Computed values

r²SCAN+D3(BJ)-ATM predicts that neutral In_Ag (site 1 of 2) in Ag2In (Pnma, #62) (24-atom supercell, Ag-rich conditions) has a formation energy E_f of 0.59 eV. DFT (PBEsol) predicts that neutral V_In (site 1 of 2) in ordered In0.75Ga0.25Sb (P-4m2, #115) (vs. pure elements, 32 atoms/cell) (remark: doubtful) has a formation energy E_f of 1.88 eV. rVV10 predicts that neutral V_Be (site 1 of 2) in BBe2H3O5 (P1, #1) (vs. pure elements, 33 atoms/cell) has a formation energy E_f of 9.58 eV. r²SCAN+D3(BJ) predicts that a neutral Sb vacancy (3-fold site) in Ba3Sc2Sb4 (C2/m) (36-atom cell, from the pure elements) (remark: doubtful: it includes the strain energy of another functional's geometry) has a formation energy E_f of 3.96 eV. GAM predicts that neutral Cu_i in AtNaO6Ra2 (Fm-3m, #225) (vs. pure elements, 30 atoms/cell) (remark: doubtful: it includes the strain energy of another functional's geometry) has a formation energy E_f of 3.61 eV. PET-MAD-S 1.6 (machine-learned potential) gives a neutral In vacancy (site 2 of 5) in In5GaP3As3 (Pm) (24-atom cell, from the pure elements) a formation energy E_f of 3.77 eV. rev-vdW-DF2 gives a neutral S interstitial in Na2Nb2Se3S (P3m1) (32-atom cell, from the pure elements) (remark: doubtful: it includes the strain energy of another functional's geometry) a formation energy E_f of 1.79 eV. r2SCAN meta-GGA predicts that neutral Rh_Y in NiRhScY (F-43m, #216) (vs. pure elements, 32 atoms/cell) has a formation energy E_f of 1.34 eV. DFT (PBEsol) predicts that neutral Ar_i in Rh5Sr2Zn5 (Pmmm, #47) (vs. pure elements, 24 atoms/cell) has a formation energy E_f of 4.13 eV. PET-OMat-S (machine-learned potential) gives a neutral Sb vacancy in Al4As3Sb (I212121) (32-atom cell, from the pure elements) a formation energy E_f of 3.10 eV. HSE06 hybrid DFT predicts that neutral V_Sn (8-fold site) in Hf5Sn4 (P6_3/mcm, #193) (36-atom supercell, Hf-rich conditions) (remark: doubtful: it includes the strain energy of another functional's geometry) has a formation energy E_f of -0.24 eV. r2SCAN meta-GGA predicts that neutral V_O in CdO (I4/m, #87) (24-atom supercell, Cd-rich conditions) has a formation energy E_f of 0.49 eV. DFT (PBEsol) gives neutral V_Y (site 1 of 2) in NaO2Y (C2/c, #15) (vs. pure elements, 32 atoms/cell) a formation energy E_f of 13.03 eV. PET-OMat-S (machine-learned potential) gives a neutral Cs vacancy in CsPb2Cl5 (Immm) (32-atom cell, from the pure elements) a formation energy E_f of 3.93 eV. r2SCAN meta-GGA predicts that a neutral Ni-on-V antisite in VNiGa (I4mm) (27-atom cell, from the pure elements) has a formation energy E_f of 0.58 eV. PET-OMat-S (machine-learned potential) predicts that neutral Vac_Mo in MnMoVW (F-43m, #216) (vs. pure elements, 32 atoms/cell) has a formation energy E_f of 2.20 eV. HSE06 hybrid DFT gives neutral V_Mo (site 1 of 2) in Mo2ReSe8Ta (Pmm2, #25) (vs. pure elements, 24 atoms/cell) (remark: doubtful: it includes the strain energy of another functional's geometry) a formation energy E_f of 4.40 eV. DFT-LDA predicts that neutral V_Pb in F6K4Pb (R-3c, #167) (vs. pure elements, 44 atoms/cell) (remark: doubtful: it includes the strain energy of another functional's geometry) has a formation energy E_f of 3.61 eV. DFT (PBEsol) gives neutral V_Mo (site 2 of 3) in C8Hf2Mo3Ta3 (P1, #1) (vs. pure elements, 32 atoms/cell) a formation energy E_f of 2.88 eV. r2SCAN meta-GGA gives a neutral In vacancy (site 3 of 3) in In3Ga4P6As (Cm) (28-atom cell, from the pure elements) a formation energy E_f of 4.42 eV. r2SCAN meta-GGA predicts that neutral V_Co (next to 11 Co and 1 Ge) in Co8Ge (I4/mmm, #139) (27-atom supercell, Ge-rich conditions) has a formation energy E_f of 1.57 eV. SCAN predicts that a neutral As vacancy (6-fold site) in ScRh6As4 (P-6m2) (33-atom cell, from the pure elements) (remark: doubtful: it includes the strain energy of another functional's geometry) has a formation energy E_f of 2.73 eV. DFT (PBEsol) gives neutral V_Se (site 2 of 3) in NaPSe3 (P-1, #2) (vs. pure elements, 30 atoms/cell) a formation energy E_f of 0.66 eV. r²SCAN+D3(BJ)-ATM+SOC predicts that neutral V_Te in Ge2S2Te (Cc, #9) (vs. pure elements, 30 atoms/cell) (remark: doubtful: it includes the strain energy of another functional's geometry) has a formation energy E_f of 0.96 eV.